DFT results

monoclinic calcium dicarbide-II / a search for surface states (r2SCAN) / calculated reach of empty surface states into the gap 0.00 eV / calculated reach of filled surface states into the gap 0.29 eV / calculated part of the gap that surface states fill 0.29 eV